DFT results

Formula & Symmetry & Functional & Remark & Bulk over shear modulus & Longitudinal sound speed [km/s] & Transverse sound speed [km/s] & Mean sound speed [km/s] & Debye temperature [K] & Minimum lattice thermal conductivity [W/(m K)] & measured \\
\hline
Ti3Te5 & P-1 & r2SCAN+rVV10 & metallic, and in good metals electrons carry most of the heat & 1.40 & 3.81 & 2.30 & 2.54 & 256 & 0.53 & - \\
dolomite CaMg(CO3)2 & R-3 & r2SCAN meta-GGA & - & 2.08 & 7.52 & 4.07 & 4.54 & 615 & 1.8 & longitudinal speed of sound 7.372 km/s (trigonal, 298 K, Hill average of single-crystal stiffnesses, ultrasonic pulse), transverse speed of sound 4.23 km/s (dolomite), Debye temperature 602.5 K (single crystal, 298 K, from elastic constants, Hill average from single-crystal elastic constants, ultrasonic pulse) \\
ilmenite TiCoO$_3$ & - & r2SCAN+U & - & 2.52 & 7.72 & 3.93 & 4.41 & 602 & 1.8 & longitudinal speed of sound 7.37 km/s (ilmenite structure, polycrystal) \\
Ga$_4$Ir$_5$La$_2$ & Fmmm & r2SCAN meta-GGA & metallic, and in good metals electrons carry most of the heat & 2.54 & 4.34 & 2.21 & 2.47 & 277 & 0.69 & - \\
GaCo$_3$Pr$_3$ & Cmcm & r2SCAN meta-GGA & metallic, and in good metals electrons carry most of the heat & 3.79 & 3.50 & 1.55 & 1.74 & 187 & 0.48 & - \\
Sc$_8$CSe$_3$S$_4$ & R-3m & r2SCAN meta-GGA & metallic, and in good metals electrons carry most of the heat & 1.53 & 6.69 & 3.95 & 4.38 & 496 & 1.2 & - \\
Ni$_4$NbMg & F-43m & r2SCAN meta-GGA & metallic, and in good metals electrons carry most of the heat & 2.09 & 6.29 & 3.40 & 3.79 & 486 & 1.3 & - \\
CdSO3 & R-3 & r2SCAN meta-GGA & - & 3.04 & 4.32 & 2.07 & 2.32 & 285 & 0.80 & - \\
Zn$_4$Mg$_4$Ba & P4$_2$/nmc & r2SCAN meta-GGA & metallic, and in good metals electrons carry most of the heat & 3.66 & 3.72 & 1.67 & 1.88 & 197 & 0.49 & - \\
Cs$_2$O$_2$ & Immm & r2SCAN+rVV10 & - & 4.49 & 2.77 & 1.15 & 1.30 & 131 & 0.33 & - \\
Y2SnTe4 & C2/m & r2SCAN+rVV10 & - & 1.93 & 3.31 & 1.83 & 2.04 & 186 & 0.36 & - \\
AgAu4Sn & C2/m & r2SCAN meta-GGA & metallic, and in good metals electrons carry most of the heat & 9.38 & 2.89 & 0.88 & 1.01 & 113 & 0.37 & - \\
Er(SeO3)Cl & Pnma & r2SCAN meta-GGA & - & 1.93 & 3.94 & 2.18 & 2.43 & 275 & 0.67 & - \\
PtP$_2$S$_6$ & C2 & r2SCAN+rVV10 & - & 1.67 & 3.84 & 2.22 & 2.46 & 267 & 0.61 & - \\
Pd14InTe & P4/mmm & r2SCAN meta-GGA & metallic, and in good metals electrons carry most of the heat & 4.04 & 4.43 & 1.91 & 2.16 & 257 & 0.74 & - \\
AlPd$_5$Se & P4/mmm & r2SCAN meta-GGA & metallic, and in good metals electrons carry most of the heat & 3.32 & 4.66 & 2.16 & 2.43 & 289 & 0.79 & - \\
RbTl2Ga3F12 & R-3m & r2SCAN meta-GGA & - & 2.24 & 3.22 & 1.70 & 1.90 & 227 & 0.59 & - \\
Lu$_6$Ge$_4$O$_{17}$ & P2/c & r2SCAN meta-GGA & - & 2.41 & 5.10 & 2.64 & 2.95 & 369 & 1.0 & - \\
Mg3PdAg & Cmcm & r2SCAN meta-GGA & metallic, and in good metals electrons carry most of the heat & 2.33 & 4.43 & 2.31 & 2.59 & 295 & 0.74 & - \\
Mg$_5$SrBa$_4$ & P4/mmm & r2SCAN meta-GGA & metallic, and in good metals electrons carry most of the heat & 1.56 & 3.23 & 1.90 & 2.11 & 182 & 0.33 & - \\
Y$_8$GeAs$_3$Se$_4$ & R-3m & r2SCAN meta-GGA & metallic, and in good metals electrons carry most of the heat & 1.50 & 5.16 & 3.06 & 3.39 & 348 & 0.74 & - \\
Bi$_2$NaSb$_3$O$_{11}$ & Pn-3 & r2SCAN meta-GGA & - & 2.08 & 5.20 & 2.82 & 3.14 & 401 & 1.1 & - \\
CuPdLa$_2$As$_2$O$_2$ & P-4m2 & r2SCAN meta-GGA & metallic, and in good metals electrons carry most of the heat & 2.29 & 4.42 & 2.32 & 2.60 & 293 & 0.73 & - \\
NdRbS$_2$ & R-3m & r2SCAN+rVV10 & - & 1.64 & 4.41 & 2.55 & 2.83 & 274 & 0.56 & - \\